Simulation summary

r2SCAN gives Tm3Ag3Sb4 (space group I-43d) a calculated density of 9.19 g/cm^3 and a ΔE vs. competing phases of 146 meV/atom. r²SCAN+rVV10 predicts that Lu₂GeO₅ (space group C2/c, no. 15) has a calculated density of 7.89 g/cm^3, a ΔE vs. competing phases of 39 meV/atom and a crystal binding energy relative to isolated atoms of 6.62 eV atom⁻¹. r2SCAN predicts that ZrPdSb (space group F4̄3m, no. 216) has a calculated density of 8.16 g/cm^3, a ΔE vs. competing phases of 110 meV/atom, a crystal binding energy relative to isolated atoms of 4.82 eV atom⁻¹ and a density of states at the Fermi energy of 0.66 per eV per atom. r2SCAN gives Ta₁₃Sn₃ (space group Amm2, no. 38) a calculated density of 15.05 g/cm^3, a ΔE vs. competing phases of 93 meV/atom, a crystal binding energy relative to isolated atoms of 7.07 eV atom⁻¹ and a density of states at the Fermi energy of 0.71 per eV per atom. r²SCAN+rVV10 gives rubidium triiodoplumbate (space group Pnma, no. 62) a calculated density of 5.25 g/cm^3, a ΔE vs. competing phases of -20 meV/atom and a crystal binding energy relative to isolated atoms of 2.79 eV atom⁻¹. r²SCAN+rVV10 gives dilithium metasilicate (space group Cmc2₁, no. 36) a calculated density of 2.58 g/cm^3, a ΔE vs. competing phases of -45 meV/atom and a crystal binding energy relative to isolated atoms of 5.53 eV atom⁻¹. In experiments on Li2SiO3 (Cmc21), the density is 2.52 g/cm³ (298 K). r²SCAN+U gives Ag7V18O48 (space group P1) a calculated density of 4.42 g/cm^3 and a ΔE vs. competing phases of 1 meV/atom. r²SCAN+rVV10 gives AsSe2 (space group C2) a calculated density of 4.82 g/cm^3, a ΔE vs. competing phases of 13 meV/atom and a crystal binding energy relative to isolated atoms of 2.91 eV atom⁻¹. r2SCAN gives CaAg₂ (space group P6₃/mmc, no. 194) a calculated density of 6.45 g/cm^3, a ΔE vs. competing phases of 18 meV/atom, a crystal binding energy relative to isolated atoms of 2.87 eV atom⁻¹ and a density of states at the Fermi energy of 0.39 per eV per atom. r2SCAN predicts that Ca4Rh7Bi6 (space group Im-3m) has a calculated density of 9.90 g/cm^3, a ΔE vs. competing phases of -53 meV/atom, a crystal binding energy relative to isolated atoms of 4.09 eV atom⁻¹ and a density of states at the Fermi energy of 0.36 per eV per atom. r2SCAN predicts that Sr(N₃)Cl (space group P2₁/m, no. 11) has a calculated density of 3.23 g/cm^3, a ΔE vs. competing phases of 28 meV/atom and a crystal binding energy relative to isolated atoms of 4.52 eV atom⁻¹. r²SCAN+rVV10 predicts that ScWSi (space group Pnma, no. 62) has a calculated density of 8.50 g/cm^3, a ΔE vs. competing phases of 15 meV/atom, a crystal binding energy relative to isolated atoms of 6.39 eV atom⁻¹ and a density of states at the Fermi energy of 0.41 per eV per atom.